Relaxed structures from a DFT study of the aqueous cleavage of the Zr-O bond of Zr(OH)2F-OZr(OH)3 (a cluster model of ZrO2) by OH⁻; 3 further explicit waters, hydrolysis

They can include metastable forms and fragments. Learned potentials proposed many of the starting structures.

The reactants' complex (1 F, 12 H, 10 O and 2 Zr atoms, charge -1, singlet), relaxed in B3LYP-D4 in a continuum of water:
25
pbc="F F F"
O -0.572 -1.808 2.577
Zr -1.576 -0.83 1.084
O -2.973 -2.267 0.743
O -2.044 0.247 -0.679
O 0.181 0.521 1.003
Zr 1.694 1.338 -0.342
O 1.669 -0.596 -1.163
O 3.316 1.017 0.829
F 1.376 3.125 0.582
O 2.594 2.138 -1.97
O -2.684 0.32 2.334
O -0.274 -2.07 -0.408
O -0.233 1.787 -1.525
H 0.377 -1.832 2.754
H -2.914 -3.006 0.122
H -2.599 -0.171 -1.352
H 2.014 -0.77 -2.05
H 3.833 0.2 0.839
H 2.222 2.409 -2.819
H -3.279 1.024 2.042
H 0.432 0.733 1.916
H 0.084 -2.889 -0.032
H 0.53 -1.532 -0.745
H -1.014 1.167 -1.25
H -0.164 1.747 -2.49
